{"formula": "Ge–Ge bond-breaking reaction of F⁻ with Ge(GeH3)(SiH3)(OH)-GeH3, a cluster model for SiGe, in water", "case": "3 further explicit waters, etchant at 1 mol/L, direct path with no adduct", "xc": "ωB97M-V/SMD//B3LYP-D4", "remark": "this method missed its lab check; the vibrations don't confirm a saddle", "G_rel of the first TS (Ge-F forming, Ge-Ge breaking) at 25 °C, referenced to the free reactants [kJ mol⁻¹]": 120.5}
{"formula": "GaN (wurtzite), Zn content 33.3% and Nb content 16.7% of cation sites", "case": "stress-free, one quasi-random Ga24Zn16Nb8N48 cell", "xc": "LDA", "remark": "not checked against measurements", "piezoelectrically stiffened longitudinal sound velocity along the c axis [km s⁻¹]": 6.64}
{"formula": "gas-phase dissociation GaMe2(NH3)⁺ → GaMe(NH3) + CH3⁺", "xc": "ωB97M-V//ωB97X-D3(BJ)", "remark": "not checked against measurements", "E_diss at 0 K [eV]": 6.46}
{"formula": "hydroxylated wurtzite ZnO(0001), with 5.6 bridging OH per nm², after adsorbing 0.9 HCl per nm²", "case": "1.08 nm² cell", "xc": "HSE06//r2SCAN+rVV10", "remark": "a rebuilt layer, which a real surface needn't reach; the polar slab has an unscreened field", "shift of the vacuum level from the unmodified surface, relative to the potential deep in the slab [eV]": 1.39}